Computed values

formula & space group & functional & result \\
\hline
Ba5La3S8 & R-3m & r2SCAN+rVV10 & partial DOS of Ba 5d states at EF per eV and Ba atom 0.49; partial DOS of La 5d states at EF per eV and La atom 0.79; partial DOS of La 4f states at EF per eV and La atom 0.12; partial DOS of S 3p states at EF per eV and S atom 0.042 \\
Mg2Pt3Ge & R-3m & r2SCAN & partial DOS of Pt 5d states at EF per eV and Pt atom 0.21; partial DOS of Ge 4s states at EF per eV and Ge atom 0.019; partial DOS of Ge 4p states at EF per eV and Ge atom 0.46 \\
SbAs2P & R3m, #160 & r2SCAN+rVV10 & 400–700 nm absorption cross section per volume of a sphere in water in the small-particle limit 7.3 μm²/μm³; 700–1350 nm absorption cross section per volume of a sphere in water in the small-particle limit 2.9 μm²/μm³ \\
HfZr3O8 & I-42m, #121 & r2SCAN & Bader volume averaged over Hf sites 9.8 Å^3; Bader volume averaged over Zr sites 9.8 Å^3; Bader volume averaged over O sites 12.0 Å^3 \\
Sr2DyRuO6 & P2_1/c, #14 & r2SCAN & electron effective mass 0.99 mₑ \\
NiPd4Au3 & I4/mmm, #139 & r2SCAN & modulus of the Ni atomic spin moment with SO coupling 1.24 μB; modulus of the Pd atomic spin moment with SO coupling 0.15 μB; total ms (with SOC) 1.82 μB per formula unit \\
La3Au3Zn8 & Immm & r2SCAN & Zn–Zn nearest-neighbor distance 2.58 Å; Au–Zn nearest-neighbor distance 2.62 Å; La–Zn nearest-neighbor distance 3.12 Å \\
GdSbTe & P4/nmm & HSE06 & calculated band gap 0.00 eV \\
Mn7Sn(PO4)12 & P1, #1 & r2SCAN+U & number of 3d electrons per manganese atom in filled states 4.7; normalized first moment of the occupied Mn 3d projected density of states about EF -4.27 eV; number of 5s electrons per tin atom in filled states 0.6; normalized first moment of the occupied Sn 5s projected density of states about EF -8.47 eV; number of 5p electrons per tin atom in filled states 0.9; normalized first moment of the occupied Sn 5p projected density of states about EF -5.83 eV \\
NiRh3 & Pmmm, #47 & r2SCAN & reflectance at 450 nm 75 %; reflectance at 550 nm 79 %; reflectance at 633 nm 81 %; reflectance at 650 nm 81 % \\
CaRhPdAl5 & Imm2 & r2SCAN & shear modulus μ 34.8 GPa; Young modulus 92.2 GPa; Poisson coefficient 0.32; calculated density 4.43 g/cm3; inverse volume compressibility 85.5 GPa; elastic anisotropy index Aᵁ 0.88 \\
NaSb3O4Cl2 & Amm2, #38 & r2SCAN & Sb–O nearest-neighbor distance 2.13 Å; Na–O nearest-neighbor distance 2.46 Å; Na–Cl nearest-neighbor distance 3.01 Å \\
Pd3Zn & Pm-3m, #221 & r2SCAN & Bader partial charge averaged over Pd sites -0.19 e; Bader partial charge averaged over Zn sites 0.58 e \\
LiZr2(PO4)3 & R-3c & r2SCAN & me* in the ab plane 5.4 mₑ; electron effective mass me* along the c direction 4.7 mₑ \\
CaMg5Ni2 & Immm & r2SCAN & ρλ product along the least favorable axis 13.7 ×10⁻¹⁶ Ω m² \\
Ca2WO5 & P2_1/c, #14 & r2SCAN & stiffness matrix element C46 -6.2 GPa \\